When aniline adsorbed on dried amorphous SiO2, with strained, exposed Si and 1.4 free OH per nm² (molecularly adsorbed at 0.69 per nm²) is calculated with rev-vdW-DF2//r²SCAN+rVV10 (remark: the same calculation in r2SCAN+rVV10 missed its lab check; one small patch, and a learned potential made the glass; the surface is metastable, as it has a lower form), the adsorption energy E_ads (negative = exothermic) is -1.64 eV.
When an O atom (bonded to 1 In and 2 Ga; 3.90 Å from the defect) at interstitial H (charge -1; as a hydroxyl; nearest metals Ga at 2.4 Å, Ga at 2.5 Å, Ga at 2.5 Å, Ga at 2.7 Å and In at 3.3 Å) in amorphous 1:3:2 indium-gallium-zinc oxide is calculated with HSE06 on r²SCAN geometries (remark: such values missed their lab check; a learned potential made the glass; it may ionize in a larger cell; metals trap two of the electrons, and in HSE06 such forms are almost never as stable as charge +1), the oxygen-17 quadrupolar coupling C_Q is 4.42 MHz.
We ran PBE0-D3(BJ) on gaseous CuCp(N2) and found that its shortest center-to-ligand Cu-C distance is 2.170 Å, its longest Cu-C bond length, centre to ligand is 2.173 Å, its Cu-N bond length (central atom to ligand) is 1.784 Å, its IAO charge on the central Cu is 0.90 e and its Bader partial charge on the Cu centre is 0.64 e.
We ran PBEsol on the 38.2°[111] (0 1 -1)/(-5 8 -3) ATGB in fcc Rh (remark: not checked against measurements) and found that its grain boundary formation energy is 1.76 J/m².
When the CH3O adsorbate on a Ni/Si-terminated NiSi(010) slab (bulk axes b < a < c) is calculated with r²SCAN+rVV10//rev-vdW-DF2 (remark: the same calculation in rev-vdW-DF2 missed its lab check), the reaction energy to form it from the gases CH4, H2O and H2 is -0.25 eV.
We ran optB88-vdW on rev-vdW-DF2 geometries on an ordered monolayer of the thiol C11H24OS (R-SH → RS* + ½ H2, R = 11-hydroxyundecyl) on uncoated TiN(100) substrate (2-molecule cell, 4.48 molecules/nm²) (remark: not checked against measurements) and found that its grafting energy per molecule from the vapour onto the ungrafted surface (favourable when negative) is -2.63 eV.
We ran HSE06 on r²SCAN+rVV10 geometries on a freestanding (010)-oriented monoclinic Hf0.5Zr0.5O2 (P21/c) thin film with a thickness of 6 cation layers (ordering: alternating Hf/Zr planes, surface substitution: O → 2 F, substitutions per face per cell: 2, cell area: 27 Å²) (remark: not checked against measurements) and found that its surface formation energy (mean of both faces, relative to the crystal and free HF and H2O at 0 K) is -1.08 J/m², its E_rel w.r.t. bulk monoclinic P21/c, HF(g) and H2O(g) at 0 K is -298.5 meV per cation, its substitution energy per O replaced with 2 F, relative to the clean slab, with HF as reactant and H2O as by-product (negative if exothermic) is -2.019 eV, its magnitude of the vacuum-level step across the film is 0.02 eV and its change in ionization potential relative to the bare film (from the bulk VBM, averaged over both surfaces) is 0.99 eV.
When an O vacancy in a stack of orthorhombic Hf0.5Zr0.5O2 between TiN(111) electrodes (1.4 angstrom from the electrode's outer atomic plane at interface no. 2, bonding partners 2 Hf and 3 Ti, 6.3×10¹³ per square centimetre) is calculated with LAK (remark: one site in one model), the Bader electrons gained by the electrode from the defect is 0.70.
When Cr(In) in InAl7N8 (Cm) (alloy with ordered site occupancies) is calculated with DD-RSH-CAM (remark: this method missed its lab check), the highest stable charge state is 1 e and the minimum stable charge q_min is -1 e.
We ran ωB97X-D3(BJ) on the metathesis reaction MoF6 + AlCl3 → MoClF5 + AlCl2F in the gas phase and found that its change in entropy from reactants to products at 298 K and 1 bar is 22.8 J/(mol K) and its zero-point vibrational energy contribution to the heat of reaction is -0.4 kJ/mol.
When the gas-phase ion-pair formation e⁻ + TiCpH2 → TiH2⁺ (rearranged) + Cp⁻ + e⁻ is calculated with CCSD(T)//ωB97X-D3(BJ) (remark: not checked against measurements), the thermochemical threshold at 0 K is 9.73 eV.
When CF2(ads) on bare α-phase Al2O3(0001) (molecularly adsorbed at 0.73 per nm²) is calculated with HSE06-D3//r²SCAN+rVV10 (remark: not checked against measurements; at best metastable, as a reacted form is lower in r2SCAN+rVV10), the adsorption energy E_ads (negative = exothermic) is -1.24 eV.
We ran HSE06 on r²SCAN geometries on an O atom (bonded to 2 In, 1 Ga and 1 Zn at 1.93 to 2.18 Å) in amorphous 4:2:3 indium-gallium-zinc oxide (undefected host, quenched structure no. 6) (remark: such values missed their lab check; a learned potential made the glass) and found that its oxygen-17 quadrupolar coupling C_Q is 3.54 MHz.
When TiF3(C2H4)⁻ formation by electron attachment to gas-phase TiF4(C2H4) with loss of a neutral fluorine atom is calculated with r²SCAN-D4//ωB97X-D3(BJ) (remark: not checked against measurements), the thermochemical threshold at 0 K is 3.52 eV.
We ran rev-vdW-DF2 on CH3C(O)CHCCH2/Al3Sc(111) with mixed Al/Sc termination and found that its adsorption zero-point energy difference, adsorbed minus free state is 0 eV, its net QTAIM charge on the adsorbate is -2.71 e, its work function shift on adsorption at 1 adsorbate per 1.16 nm² is -0.51 eV and its maximum harmonic vibrational wavenumber of the adsorbate is 3042 cm^-1.
When the N(CH3)2 adlayer on the Si-terminated HfSi(210) surface (b < c < a) (surface cell area 1.07 nm²) is calculated with r²SCAN+rVV10//rev-vdW-DF2 (remark: not checked against measurements), the Ē_f per adsorbate (θ = 0.9 nm⁻², zero of energy: CH4(g), NH3(g), H2(g)) is 1.24 eV, the Ē_f per adsorbate (θ = 1.9 nm⁻², zero of energy: CH4(g), NH3(g), H2(g)) is 1.21 eV, the Ē_f per adsorbate (θ = 2.8 nm⁻², zero of energy: CH4(g), NH3(g), H2(g)) is 1.23 eV, the Ē_f per adsorbate (θ = 3.7 nm⁻², zero of energy: CH4(g), NH3(g), H2(g)) is 1.24 eV, the Ē_f per adsorbate (θ = 4.7 nm⁻², zero of energy: CH4(g), NH3(g), H2(g)) is 1.31 eV and the Ē_f per adsorbate (θ = 5.6 nm⁻², zero of energy: CH4(g), NH3(g), H2(g)) is 1.62 eV.
When surface-bound CH2CHCH2 on the (211) facet of iridium (surface cell area 1.09 nm²) is calculated with optB88-vdW//rev-vdW-DF2, the mean energy of formation per adsorbate from CH4(g) and H2(g) at 0.9 per nm² is 0.83 eV, the mean energy of formation per adsorbate from CH4(g) and H2(g) at 1.8 per nm² is 0.88 eV, the mean energy of formation per adsorbate from CH4(g) and H2(g) at 2.7 per nm² is 0.98 eV, the mean energy of formation per adsorbate from CH4(g) and H2(g) at 3.7 per nm² is 1.30 eV, the mean energy of formation per adsorbate from CH4(g) and H2(g) at 4.6 per nm² is 1.69 eV and the mean energy of formation per adsorbate from CH4(g) and H2(g) at 5.5 per nm² is 2.00 eV.
When an isolated system of one neutral yttrium atom and one neutral thallium atom (lowest electronic state found, classical scattering, repulsive part of the potential, Tl projectile on a stationary Y target, lab-frame energy) is calculated with scalar-relativistic r²SCAN (remark: not checked against measurements), the stopping cross section due to elastic nuclear collisions at 330 eV is 786 eV Å², the stopping cross section due to elastic nuclear collisions at 990 eV is 1490 eV Å², the stopping cross section due to elastic nuclear collisions at 3299 eV is 2840 eV Å² and the stopping cross section due to elastic nuclear collisions at 9897 eV is 4680 eV Å².
When the gas-phase dissociation RhMeF → RhMe + F is calculated with r²SCAN-D4//ωB97X-D3(BJ) (remark: not checked against measurements; a ground state's spin is unsure), the bond strength (BDE, 0 K) is 3.99 eV.
We ran ωB97X-D3(BJ) on gaseous PhOMe⁺ (doublet, cation of: anisole) and found that its O Hirshfeld spin population is 0.21, its Hirshfeld spin density on the carbon bearing no hydrogen atoms is 0.17, its lowest Hirshfeld group spin population ρ_s(CH) is -0.04 and its maximum Hirshfeld spin on an individual CH fragment is 0.33.
When the reaction Al(acac)Cl2* → AlCl2* + acac* on Al-terminated θ-CuAl2(001) (acac: acetylacetonate) is calculated with r²SCAN+rVV10//rev-vdW-DF2 (remark: the same calculation in rev-vdW-DF2 missed its lab check; DFT didn't follow the whole path), the apparent activation barrier, referenced to the gas-phase reactant is -1.05 eV.
When the reaction TiCl4 → TiCl3* + Cl* at a full inhibitor layer of aniline (bound by aniline → C6H6N* + ½ H2; 1.9 per nm²) on bare Ru(0001) slab (1.57 nm² supercell) is calculated with optB88-vdW//r²SCAN+rVV10 (remark: not checked against measurements), the E_TS − E(separated reactants) is -2.20 eV, the activation energy E_a referenced to the adsorbed state is 0.06 eV, the ΔE‡ shift of the TS level by the inhibitor (inhibited − uninhibited, best site on each) is 0.48 eV and the reaction energy from the separated reactants to the adsorbed products is -2.32 eV.
We ran r²SCAN+rVV10//rev-vdW-DF2 on Al(CH3)F2(ads) → Al(CH3)F(ads) + F(ads) on Al-terminated Al3Ti(110) (remark: this method puts whole depositions too far uphill) and found that its energy of reaction with all species adsorbed separately is 0.51 eV.
When interstitial N in beta-Ga2O3 (C2/m) (net spin 1 μB at charge +2 and 2 μB at charge +1, in a metastable form at charge +2) is calculated with r2SCAN (remark: the host also self-traps holes; such energies were too low in their lab check), the E_abs for hole photoemission to the valence band from q = +2 (vertical) is 2.10 eV.
When the aqueous cleavage of the B-N bond of B(OH)2-NHB(NH2)2 (a cluster model of boron nitride) by HF2⁻ (3 additional explicit H₂O, etchant at 1 mol L⁻¹, associative reaction path) is calculated with ωB97M-V/SMD//B3LYP-D4 (remark: this method missed its lab check), the gas-phase electronic energy term in the Gibbs free energy barrier ΔG‡ at 25 °C is 16.3 kJ/mol, the continuum solvation contribution to the Gibbs energy of activation at 25 °C is -32.8 kJ/mol, the ZPE contribution to ΔG‡ at 25 °C is 19.2 kJ/mol, the thermal enthalpy contribution to the Gibbs free energy of activation at 25 °C is -2.5 kJ/mol and the −TΔS contribution to ΔG‡ at 25 °C is 58.3 kJ/mol.
When an In atom (neighbours O at 2.06, 2.08, 2.13, 2.20 and 2.28 Å; nearest metal Zn at 3.10 Å; 2.53 Å from the defect) at interstitial H (charge +1; as a hydroxyl; nearest metals In at 2.5 Å, Zn at 2.7 Å, In at 2.8 Å, Ga at 2.9 Å and In at 3.1 Å) in amorphous 2:1:2 indium-gallium-zinc oxide is calculated with HSE06 ΔSCF on r²SCAN geometries (remark: not checked against measurements; a learned potential made the glass; without the cell's charged background, about 0.2 eV higher per unit of positive charge), the In 3d core-level binding energy shift relative to the In average in the defect-free film is 0.42 eV.
We ran r2SCAN on 4H-SiC (P63mc) with P on 0.781% of the Si sites (3.8×10²⁰ cm⁻³) (periodic array of neutral dopants, site beside 4 C (quasi-cubic), at the undoped r2SCAN lattice, site symmetry 3m, no spin-orbit coupling) (remark: the same calculation in HSE06 missed its lab check; another form is close in energy, and other methods may prefer it) and found that its calculated change in the gap between the host-like VBM and CBM on doping is -0.018 eV.
We ran ωB97X-D3(BJ) on gaseous Pt(CO)2(NH3) (name: amminedicarbonylplatinum) and found that its Hirshfeld charge on Pt is 0.07 e, its Hirshfeld charge per carbonyl ligand is -0.13 e and its Hirshfeld ligand charge q(NH₃) is 0.20 e.
We ran RPBE ΔSCF on r²SCAN+rVV10 geometries on a Cl atom (bonded to Al and 2 Ru of the surface; one of 3 alike) of reacted SiMeCl3 (split into CH3Si (on Al and Ru) and 3 × Cl (on Al and Ru)) on bare RuAl (110) substrate (adsorbed at an areal density of 1.00/nm²) (remark: its lab check passed, but had no case like this; other products may be lower) and found that its Cl 2p3/2 core-level binding energy (CLBE, Fermi-level reference, aligned to one measured peak) is 198.93 eV.
We ran ωB97X-D3(BJ) on gaseous OsCl4 (name: osmium tetrachloride) (remark: a ground state's spin is unsure) and found that its Hirshfeld charge on Os is 0.47 e, its q_Hirshfeld per Cl atom is -0.12 e, its Os Hirshfeld spin population is 2.85 and its Hirshfeld spin on each Cl is 0.29.
When Au(Ga) in zinc-blende gallium arsenide (q = -2, defect density 1×10²⁰ cm⁻³, without phonon-carrier scattering) is calculated with r²SCAN + T-matrix and Boltzmann transport (remark: this method missed its lab check on dopants that give free carriers; the defect's scattering is probably a little low), the drop in κ_lat at T = 300 K is 50 % and the additional thermal resistivity at 300 K is 23 m K/kW.
We ran PBEsol on Ta solute substituting for Al at the 60° dislocation with Burgers vector 1/2⟨110⟩ in aluminum (Fm-3m) (1/2⟨110⟩(111) slip system, dislocation line along ⟨110⟩, one defect every 8.5 Å along the dislocation) and found that its nearest-neighbor distance of Ta at the dislocation core is 2.71 Å, its Loewdin partial charge of the tantalum atom at the dislocation core is 0.02 e, its distance r from the core center, most stable site is 1.0 Å and its percentage excess in Voronoi volume at its preferred site in the pristine core is -1.8 %.